Al4 Ca2 In1 Pt3 in P-4m2, neutral indium self-interstitial, 30-atom cell, from the pure elements / DFT (r2SCAN) / defect formation energy: 1.47 eV
As1 Br6 K1 Li2 in R-3, (10-10) face, 7.7 Å film / HSE03 / ionization energy: 6.92 eV
Cs1 I4 Rb1 Tl2 in P2/m, neutral vacancy on the rubidium sublattice, 32-atom cell, from the pure elements / DFT (r2SCAN) / defect formation energy: 4.23 eV
Ca2 Pt3 Rh1 Si4 in C222, zinc-on-silicon substitution (site 3 of 3), 1 in 12 / DFT-PBEsol / ΔE_sub: 1.15 eV
Cu1 K1 Mg1 Se2 in P2/c / DFT-PBEsol / bulk modulus K: 19 GPa
thallium astatide in Fm-3m / hybrid DFT (HSE06) / formation enthalpy: -0.90 eV atom⁻¹
Cr3 W1 in Fm-3m, (110) face, 8.2 Å film / DFT (r2SCAN) / work function φ: 4.84 eV
La3Co3Bi in P63/m / hybrid DFT (HSE06) (remark: doubtful) / total magnetic moment per atom: 0.47 Bohr magnetons per atom
Ti2TaGe2 in P4/mbm, neutral Ti vacancy, 30-atom cell / TASK / density of states within about 0.4 eV of the Fermi energy: 0.474 states/eV per atom
Ag4 Sn1 in I4/m / hybrid DFT (HSE06) / bulk modulus K: 82 GPa
Ru1 Ti3 Zn2 in P4/mmm / DFT-PBEsol / atomic volume: 14.6 A^3/atom
Ca8As5S in I-4, neutral Ca vacancy (site 1 of 2), 28-atom cell / DFT-PBEsol (remark: doubtful: this method may have relaxed the cell to another structure than the given one) / density of states within about 0.4 eV of the Fermi energy: 0.413 states/eV per atom